crystal & symmetry & case & method & remark & ionization potential [eV] \\
\hline
diamond-cubic germanium (111) surface & - & d$_{slab}$ = 13.0 Å, hydrogen termination & r2SCAN & - & 4.54 \\
Mg2CdO3 & Immm & (010) surface, 6.7 Å film & PBE0@PBE & - & 6.63 \\
In$_2$AlSb$_3$ (100) surface & I-4m2 & t$_{film}$ = 9.1 Å & r2SCAN & - & 4.86 \\
WMoS$_4$ & Cm & two-dimensional (2D) nanosheet, 2L & HSE06@PBE & doubtful & 5.55 \\